a (100)-oriented ordered Ga<sub>0.2</sub>Al<sub>0.8</sub>P<sub>0.4</sub>As<sub>0.6</sub> surface in I-4m2, No. 119 (7.9 Å thick) was studied in PET-MAD-S 1.6 (machine-learned potential), where its surface energy γ equals 0.87 J m-2.

Within DFT-r2SCAN, the neutral point defect Vac<sub>O</sub> in scandium oxide Sc<sub>3</sub>O in P6<sub>3</sub>/mcm, No. 193 (calculated in a cell of 24 atoms) is found to have an average DOS within approximately ±0.4 eV of the Fermi level of 1.119 states/eV per atom.

Within r²SCAN+D3(BJ), a two-dimensional structure of YSI in Pmmn, No. 59 (thickness 1 layer) is found to have an effective mass of electrons of 0.59 mₑ.

Within WC, a (100)-oriented intermetallic La<sub>3</sub>Al<sub>2</sub>Sn<sub>2</sub> surface in Immm, No. 71 (11.0 Å thick) (remark: doubtful: it includes the strain energy of another functional's geometry) is found to have a surface energy γ of 1.15 J m-2.